{"formula": "ZnGePAs", "sg": "R3m", "case": "at 2 GPa", "xc": "DFT (r2SCAN)", "density of states within about 0.2 eV of the Fermi energy [states/eV per atom]": 0.041}
{"formula": "Ni2W", "sg": "Immm", "xc": "DFT (r2SCAN)", "density of states within about 0.2 eV of the Fermi energy [states/eV per atom]": 0.562, "avg. Fermi velocity vF [10⁵ m/s]": 4.402}